compound & system & theory & remark & result \\
\hline
amorphous SiO$_{2}$ bearing 4.1 OH groups per square nanometer & C atom (in C2H5Al; bonded to 3 H and C) of the adsorbed product of the step O-H* + O-AlEt2* → (O)2AlEt* + C2H6 (earlier: AlEt3 monomer binds at O-H and loses Et as C2H6), θ = 0.69 nm⁻² & r2SCAN on r2SCAN+rVV10 geometries & one small patch, and a learned potential made the glass; the surface is metastable, as it has a lower form; the product may have lower forms & ground-state partial charge on C from Bader analysis 0.05 e; C Bader charge (core-hole state, incl. hole charge) -1.09 e; increase in the adsorbate's Bader electron population with the core hole (an overestimate of the charge transfer) 0.07 \\
bare Rh(111) & C atom (bonded to 3 H and C; one of 2 alike) of intact adsorbed Ru(EtCp)2, coverage 1.01 per nm² & r2SCAN on r2SCAN+rVV10 geometries & partly dissociated, with a bond stretched by over 18% & ground-state partial charge on C from Bader analysis 0.01 e; C Bader charge (core-hole state, incl. hole charge) -1.10 e; increase in the adsorbate's Bader electron population with the core hole (an overestimate of the charge transfer) 0.59; initial-state ΔBE(C 1s) range across like atoms (max − min) 0.28 eV \\
(2×1)-reconstructed Si(100) surface with each dimer atom capped by one F & C atom (in C7H5CoO2; bonded to H, 2 C and Co; one of 5 alike) of reacted CoCp(CO)2 (inserted into a surface Si-Si bond), θ = 0.85 nm⁻² & r2SCAN on r2SCAN+rVV10 geometries & other products may be lower & ground-state partial charge on C from Bader analysis -0.09 e; C Bader charge (core-hole state, incl. hole charge) -1.22 e; increase in the adsorbate's Bader electron population with the core hole (an overestimate of the charge transfer) 0.23; initial-state ΔBE(C 1s) range across like atoms (max − min) 0.14 eV \\
pristine ruthenium (0001) substrate & C atom (in C4H10AlO; bonded to 3 H and Al) of reacted AlMe2(OiPr) (split into C4H10AlO (on Ru) and CH3 (on Ru)), θ = 0.99 nm⁻² & r2SCAN on r2SCAN+rVV10 geometries & other products may be lower & ground-state partial charge on C from Bader analysis -0.73 e; C Bader charge (core-hole state, incl. hole charge) -1.36 e; increase in the adsorbate's Bader electron population with the core hole (an overestimate of the charge transfer) 0.64 \\
pristine copper (111) substrate & C atom (bonded to 3 H and Al; one of 2 alike) of intact adsorbed AlHMe2, θ = 1.14 nm⁻² & r2SCAN on r2SCAN+rVV10 geometries & - & ground-state partial charge on C from Bader analysis -0.71 e; C Bader charge (core-hole state, incl. hole charge) -1.37 e; increase in the adsorbate's Bader electron population with the core hole (an overestimate of the charge transfer) 0.42 \\
pristine molybdenum (110) substrate & C atom (bonded to 2 H, C and Ga, and to Mo of the surface; one of 2 alike) of intact adsorbed GaEt3, θ = 0.89 nm⁻² & r2SCAN on r2SCAN+rVV10 geometries & at best metastable, as a reacted form is lower & ground-state partial charge on C from Bader analysis -0.41 e; C Bader charge (core-hole state, incl. hole charge) -1.18 e; increase in the adsorbate's Bader electron population with the core hole (an overestimate of the charge transfer) 0.60 \\
4H-SiC & F-B pair (F$_\text{C}$–B$_\text{Si}$), 4H polytype, charge +2, on the Si site with 4 C at 1.88 to 1.89 Å and the C site with 4 Si at 1.88 to 1.90 Å, atom: C with 1 B at 1.63 Å and 3 Si at 1.91 to 1.92 Å, 1.6 Å from the defect & r²SCAN & - & ground-state q$_{Bader}$(C) -2.60 e; shift in the QTAIM atomic charge of C from its value in the defect-free crystal 0.13 e \\
(2×2) phase of fcc-site O on Ir(111) at 1/4 ML coverage & C atom (in C10H9Ru; bonded to H, 2 C and Ru; one of 9 alike) of the adsorbed product of the step RuCp2 → C10H9Ru* + H* (RuCp2 dissociates at a C-H bond of a ring), θ = 0.98 nm⁻² & r2SCAN on r2SCAN+rVV10 geometries & the product may have lower forms & ground-state partial charge on C from Bader analysis -0.15 e; C Bader charge (core-hole state, incl. hole charge) -1.22 e; increase in the adsorbate's Bader electron population with the core hole (an overestimate of the charge transfer) 0.60; initial-state ΔBE(C 1s) range across like atoms (max − min) 0.56 eV \\
amorphous Si3N4 with 4.3 NH2 and 4.3 NH per nm² & C atom (bonded to 3 H and C; one of 2 alike) of intact adsorbed AlMe2(OiPr), coverage 0.86 per nm² & r2SCAN on r2SCAN+rVV10 geometries & one small patch, and a learned potential made the glass; the surface is metastable, as it has a lower form & ground-state partial charge on C from Bader analysis -0.01 e; C Bader charge (core-hole state, incl. hole charge) -1.10 e; increase in the adsorbate's Bader electron population with the core hole (an overestimate of the charge transfer) 0.08; initial-state ΔBE(C 1s) range across like atoms (max − min) 0.18 eV \\
clean TiN(100) surface & C atom (bonded to 2 H and 2 C; one of 4 alike) of intact adsorbed HexSH, θ = 0.86 nm⁻² & r2SCAN on r2SCAN+rVV10 geometries & the hole is probably overscreened in this small cell & C Bader charge (core-hole state, incl. hole charge) -1.08 e; increase in the adsorbate's Bader electron population with the core hole (an overestimate of the charge transfer) 0.55 \\
monoclinic HfO$_{2}$(001) hydroxylated to 7.6 bridged OH groups/nm² & C atom (in C3H9Si; bonded to 3 H and Si; one of 3 alike) of reacted SiMe3Cl (split into C3H9Si (on O) and Cl (on Hf)), θ = 0.95 nm⁻² & r2SCAN on r2SCAN+rVV10 geometries & other products may be lower & ground-state partial charge on C from Bader analysis -0.75 e; C Bader charge (core-hole state, incl. hole charge) -1.42 e; increase in the adsorbate's Bader electron population with the core hole (an overestimate of the charge transfer) 0.11; initial-state ΔBE(C 1s) range across like atoms (max − min) 0.32 eV \\
bare W(110) & C atom (bonded to 3 H and C; one of 2 alike) of intact adsorbed iPrOH, coverage 0.88 per nm² & r2SCAN on r2SCAN+rVV10 geometries & the hole is probably overscreened in this small cell & C Bader charge (core-hole state, incl. hole charge) -1.14 e; increase in the adsorbate's Bader electron population with the core hole (an overestimate of the charge transfer) 0.32 \\